r²SCAN+rVV10 run on Ca5P3H [No. 193], (0001)-oriented surface finished: surface energy σ = 0.8 J/m2
DFT-r2SCAN run on nickel, (331)-oriented surface finished: work function = 4.4 eV [observed: Ni (Fm-3m): work function = 5.15 eV (clean metal electrode)]